{"formula": "amorphous InGaZnO4 of low density (5.53 g/cm³)", "case": "O atom (bonded to 1 In and 2 Zn; 3.50 Å from the defect) at an O vacancy holding one H (charge -1; as H on metal; the missing O was bonded to 2 In and 1 Ga; nearest metals In at 1.4 Å, In at 2.1 Å, Ga at 2.7 Å, Ga at 3.2 Å and Zn at 3.2 Å)", "xc": "LAK on r2SCAN geometries", "remark": "such values missed their lab check; a learned potential made the glass; it may ionize in a larger cell; metals trap two of the electrons, and in HSE06 such forms are almost never as stable as charge +1", "¹⁷O quadrupole coupling constant (C_Q) [MHz]": 4.25}